Simulation summary

According to DFT-HSE06, Be4H21Si11 in P-1 (wavelength: 589) has a HSE06 refractive index at 589 nm of 2.03 and a HSE06 birefringence at 589 nm of 0.506.
According to DFT-HSE06, anti-bixbyite trimagnesium dinitride (wavelength: 589) has a HSE06 refractive index at 589 nm of 2.20 and a HSE06 birefringence at 589 nm of 0.000.